{"formula": "LaAl2", "sg": "I41/amd", "case": "interstitial H atom (H(i))", "xc": "DFT-r2SCAN", "binding energy Eb of one inserted H atom [eV]": 0.66, "volume change on inserting one H atom [Å3]": -1.6, "net spin moment change of the simulation cell after inserting one hydrogen atom [μB]": 0.00}
{"formula": "Tb2ThAl6", "sg": "P6/mmm", "case": "interstitial H", "xc": "DFT-r2SCAN", "remark": "4f moments left out", "binding energy Eb of one inserted H atom [eV]": 0.23, "volume change on inserting one H atom [Å3]": 1.1, "net spin moment change of the simulation cell after inserting one hydrogen atom [μB]": 0.00}
{"formula": "LaB6", "sg": "Pm-3m", "case": "interstitial H", "xc": "DFT-PBEsol", "binding energy Eb of one inserted H atom [eV]": -1.29, "volume change on inserting one H atom [Å3]": 2.9, "net spin moment change of the simulation cell after inserting one hydrogen atom [μB]": 0.00}
{"formula": "LaCo4B4", "sg": "P42/n", "case": "interstitial H atom (H(i))", "xc": "DFT-r2SCAN", "binding energy Eb of one inserted H atom [eV]": -0.46, "volume change on inserting one H atom [Å3]": 2.8, "net spin moment change of the simulation cell after inserting one hydrogen atom [μB]": 0.96}
{"formula": "Y2NiIn", "sg": "Cmcm", "case": "interstitial H atom (H(i))", "xc": "DFT-r2SCAN", "binding energy Eb of one inserted H atom [eV]": 1.20, "volume change on inserting one H atom [Å3]": 0.2, "net spin moment change of the simulation cell after inserting one hydrogen atom [μB]": 1.98}
{"formula": "ScNi2B2C", "sg": "I4/mmm", "case": "interstitial H atom (H(i))", "xc": "DFT-r2SCAN", "binding energy Eb of one inserted H atom [eV]": -0.77, "volume change on inserting one H atom [Å3]": 3.1, "net spin moment change of the simulation cell after inserting one hydrogen atom [μB]": 0.00}
{"formula": "UCoGe3", "sg": "I4mm", "case": "interstitial H", "xc": "DFT-r2SCAN", "binding energy Eb of one inserted H atom [eV]": -0.49, "volume change on inserting one H atom [Å3]": 3.3, "net spin moment change of the simulation cell after inserting one hydrogen atom [μB]": 0.08}
{"formula": "DyCoGe3", "sg": "I4mm", "case": "interstitial H", "xc": "DFT-r2SCAN", "remark": "4f moments left out", "binding energy Eb of one inserted H atom [eV]": -0.61, "volume change on inserting one H atom [Å3]": 3.6, "net spin moment change of the simulation cell after inserting one hydrogen atom [μB]": 0.00}
{"formula": "NdIrGe3", "sg": "I4mm", "case": "interstitial H", "xc": "DFT-r2SCAN", "remark": "4f moments left out", "binding energy Eb of one inserted H atom [eV]": -0.67, "volume change on inserting one H atom [Å3]": 3.7, "net spin moment change of the simulation cell after inserting one hydrogen atom [μB]": 0.00}
{"formula": "SrCu5", "sg": "Cmcm", "case": "interstitial H", "xc": "DFT-r2SCAN", "binding energy Eb of one inserted H atom [eV]": 0.35, "volume change on inserting one H atom [Å3]": 1.3, "net spin moment change of the simulation cell after inserting one hydrogen atom [μB]": 0.00}
{"formula": "LiPtAlSi", "sg": "F-43m", "case": "interstitial H atom (H(i))", "xc": "DFT-r2SCAN", "binding energy Eb of one inserted H atom [eV]": 0.28, "volume change on inserting one H atom [Å3]": 41.8, "net spin moment change of the simulation cell after inserting one hydrogen atom [μB]": 0.00}
{"formula": "LuMg3", "sg": "P4/nmm", "case": "interstitial H atom (H(i))", "xc": "DFT-r2SCAN", "binding energy Eb of one inserted H atom [eV]": 1.09, "volume change on inserting one H atom [Å3]": 1.9, "net spin moment change of the simulation cell after inserting one hydrogen atom [μB]": -1.12}
{"formula": "Y2ThPd", "sg": "Pnma", "case": "interstitial H atom (H(i))", "xc": "DFT-r2SCAN", "binding energy Eb of one inserted H atom [eV]": 0.98, "volume change on inserting one H atom [Å3]": 6.1, "net spin moment change of the simulation cell after inserting one hydrogen atom [μB]": 1.61}
{"formula": "khatyrkite (CuAl2)", "case": "interstitial H atom (H(i))", "xc": "DFT-r2SCAN", "binding energy Eb of one inserted H atom [eV]": -0.37, "volume change on inserting one H atom [Å3]": 5.8, "net spin moment change of the simulation cell after inserting one hydrogen atom [μB]": 0.00}
{"formula": "EuPd3", "sg": "Pm-3m", "case": "interstitial H", "xc": "DFT-r2SCAN", "binding energy Eb of one inserted H atom [eV]": 0.45, "volume change on inserting one H atom [Å3]": 3.3}
{"formula": "NiGa", "sg": "P213", "case": "interstitial H atom (H(i))", "xc": "DFT-r2SCAN", "binding energy Eb of one inserted H atom [eV]": -0.23, "volume change on inserting one H atom [Å3]": 2.7, "net spin moment change of the simulation cell after inserting one hydrogen atom [μB]": 0.00}
{"formula": "GdNiAl4Ge2", "sg": "R-3m", "case": "interstitial H atom (H(i))", "xc": "DFT-r2SCAN", "binding energy Eb of one inserted H atom [eV]": -0.28, "volume change on inserting one H atom [Å3]": 2.1, "net spin moment change of the simulation cell after inserting one hydrogen atom [μB]": 0.01}
{"formula": "FeAl2Te4", "sg": "I-4", "case": "interstitial H atom (H(i))", "xc": "DFT-r2SCAN", "binding energy Eb of one inserted H atom [eV]": -0.66, "volume change on inserting one H atom [Å3]": -1.8, "net spin moment change of the simulation cell after inserting one hydrogen atom [μB]": 1}
{"formula": "Mg3Pd13Sb2", "sg": "P4/mmm", "case": "interstitial H atom (H(i))", "xc": "DFT-r2SCAN", "binding energy Eb of one inserted H atom [eV]": 0.54, "volume change on inserting one H atom [Å3]": 2.3, "net spin moment change of the simulation cell after inserting one hydrogen atom [μB]": 0.00}
{"formula": "LaPrMg4", "sg": "P4/nmm", "case": "interstitial H atom (H(i))", "xc": "DFT-r2SCAN", "remark": "4f moments left out", "binding energy Eb of one inserted H atom [eV]": 0.72, "volume change on inserting one H atom [Å3]": -3.3, "net spin moment change of the simulation cell after inserting one hydrogen atom [μB]": 0.00}
{"formula": "Y3Cu2Al7", "sg": "R-3m", "case": "interstitial H atom (H(i))", "xc": "DFT-r2SCAN", "binding energy Eb of one inserted H atom [eV]": -0.18, "volume change on inserting one H atom [Å3]": 1.7, "net spin moment change of the simulation cell after inserting one hydrogen atom [μB]": 0.00}
{"formula": "TiV2B6", "sg": "P6/mmm", "case": "interstitial H atom (H(i))", "xc": "DFT-r2SCAN", "binding energy Eb of one inserted H atom [eV]": -1.99, "volume change on inserting one H atom [Å3]": 2.3, "net spin moment change of the simulation cell after inserting one hydrogen atom [μB]": 0.00}
{"formula": "Dy3Ni19B10", "sg": "C2/m", "case": "interstitial H", "xc": "DFT-r2SCAN", "remark": "4f moments left out", "binding energy Eb of one inserted H atom [eV]": -0.17, "volume change on inserting one H atom [Å3]": 2.5, "net spin moment change of the simulation cell after inserting one hydrogen atom [μB]": 0.00}
{"formula": "Re2Ir2B5", "sg": "P63/mmc", "case": "interstitial H atom (H(i))", "xc": "DFT-r2SCAN", "binding energy Eb of one inserted H atom [eV]": -0.84, "volume change on inserting one H atom [Å3]": 2.9, "net spin moment change of the simulation cell after inserting one hydrogen atom [μB]": 0.00}